Formula & Symmetry & System & Functional & Remark & Result \\
\hline
MgZn$_4$Se$_2$Te$_3$ & R3m, No. 160 & -2% uniaxial strain along [1-100] & HSE06 & - & a-axis lattice constant 4.200 angstrom; c 52.73 angstrom; theoretical density 5.043 g/cm^3; mean nearest-neighbour (NN) spacing 2.562 angstrom; minimum first-shell distance around Mg 2.704 angstrom; longest Mg bond length in the first coordination shell 2.793 angstrom \\
Sc$_4$SnSiO$_4$ & Cmmm, No. 65 & - & PBEsol & - & mean atomic volume 16 Å3/atom \\
PdInSn & P4$_2$/mmc, No. 131 & - & r²SCAN & - & ρλ product along [001] 13.88 10⁻¹⁶ Ω m² \\
Ti$_2$Nb$_2$VN$_5$ & P3m1, No. 156 & - & HSE06 & doubtful: it includes the strain energy of another functional's geometry & formation energy -1.3 eV per atom \\
magnesium cyanamide & R-3m, No. 166 & - & mBEEF & - & mean atomic volume 11 Å3/atom \\
MgCu$_2$SiS$_4$ & I-42m, No. 121 & +0.75% biaxial strain in the (001) plane & r²SCAN & - & wavenumber of the lowest-lying optical phonon at the Brillouin zone centre (negative if imaginary) 86.54 cm-1; mean clamped-ion dielectric constant 6.052; orientationally averaged refractive index in the long-wavelength limit 2.460; Δn (n$_e$ − n$_o$) 0.073 \\
SiGe$_3$ & R3m, No. 160 & +1.5% biaxial strain in the (0001) plane & PBEsol & - & wavenumber of the lowest-lying optical phonon at the Brillouin zone centre (negative if imaginary) 53.32 cm-1 \\
InMnGaF$_6$ & P312, No. 149 & +1.5% biaxial strain in the (0001) plane & PBEsol0 & - & mean atomic volume 17 Å3/atom \\
zinc silicon nitride & R3m, No. 160 & - & LDA & - & effective mass of electrons 0.44 m₀ \\
CsSiTe$_3$ & P-1, No. 2 & - & LDA & doubtful: it relaxed to a cell whose proportions differ from the given one's by over 8% & harmonic mean of the directional hole effective masses 0.456 m₀ \\
Ba$_2$IrZnN & P4/mmm, No. 123 & - & BEEF-vdW & - & formation energy -0.5 eV per atom \\
TiNH & F-43m & +1.5% shear strain between [001] and [110] & HSE03 & - & computed minimum direct band gap 1.220 eV; E$_{strain}$ 0.243 meV per atom; shearing stress (τ) 0.553 GPa \\